formula & space group & system & functional & result \\
\hline
ordered In0.25Ga0.375Al0.375N & Pm & -1% biaxial strain parallel to (100) & PBEsol & lattice constant a 7.763 Å; lattice constant b 3.197 Å; lattice constant c 7.646 Å; density 5.538 g/cm³; mean distance to the nearest neighbour 1.930 Å; shortest distance from In to its first shell of neighbours 2.080 Å \\
ordered Ca3AsCl1.5Br1.5 & Pmmm & -1.5% biaxial strain parallel to (001) & PBEsol & lattice constant a 5.637 Å; lattice constant b 5.749 Å; lattice constant c 11.61 Å; density 3.250 g/cm³; mean distance to the nearest neighbour 2.826 Å; shortest distance from Br to its first shell of neighbours 2.818 Å \\
InPbTe & R-3m & - & rev-vdW-DF2 & lattice constant a 4.541 Å; lattice constant c 38.63 Å; density 6.494 g/cm³; mean distance to the nearest neighbour 2.925 Å \\
ordered W0.25Mo0.75S1.5Se0.5 & P3m1 & +1% biaxial strain parallel to (0001) & PBE+D3(BJ) & lattice constant a 3.212 Å; lattice constant c 24.38 Å; density 6.268 g/cm³; mean distance to the nearest neighbour 2.431 Å; shortest distance from S to its first shell of neighbours 2.405 Å; longest distance from S to its first shell of neighbours 2.415 Å \\